First-principles data

formula, symmetry, system, method, remark, result
h-BN, P63/mmc, "C on B's site next to a vacancy of N, at the measured lattice, charge 0, atom: B with 2 N at 1.46 to 1.53 Å and 1 B at 1.99 Å, 1.3 Å from the defect", HSE06 ΔSCF on r²SCAN geometries, "such values missed their lab check, which had only other elements", core-level B 1s binding-energy shift (relative to the perfect crystal) -0.26 eV
zinc-blende Si0.5Ge0.5, "F-43m, No. 216", "B substitutional on Si paired with a Sb substitutional on Si, an ordered alloy, charge 0, atom: B with 4 Ge at 2.12 to 2.14 Å, part of the defect", HSE06 ΔSCF on r²SCAN geometries, "such values missed their lab check, which had only other elements; one k-point can split like atoms by about 0.3 eV", core-level B 1s binding-energy shift (relative to B on Ge's site at charge -1) 0.70 eV
wurtzite beryllia, "P6_3mc, No. 186", "B substitutional on Be paired with a F substitutional on O, charge -2, atom: B with 1 O at 1.46 Å and 4 Be at 1.90 to 2.02 Å, part of the defect", HSE06 ΔSCF on r²SCAN geometries, "such values missed their lab check, which had only other elements", core-level B 1s binding-energy shift (relative to B on Be's site at charge +1) -7.34 eV
wurtzite gallium(III) nitride, "P6_3mc, No. 186", "B substitutional on Ga paired with an In substitutional on Ga, charge 0, atom: B with 4 N at 1.62 to 1.69 Å, part of the defect", r²SCAN ΔSCF, "such values missed their lab check, which had only other elements", core-level B 1s binding-energy shift (relative to B on Ga's site at charge 0) -0.05 eV; initial-state part of the B 1s shift (relative to B on Ga's site at charge 0) -0.07 eV; final-state (screening) part of the B 1s shift (relative to B on Ga's site at charge 0) 0.02 eV
zinc-blende InP, F-43m, "B on In's site next to interstitial H, charge +1, atom: B with 3 P at 1.96 Å, part of the defect", PBEsol ΔSCF on r²SCAN geometries, "such values missed their lab check, which had only other elements; one k-point can split like atoms by about 0.3 eV; less sure, as charge may have moved towards the hole", core-level B 1s binding-energy shift (relative to B on In's site at charge 0) -0.13 eV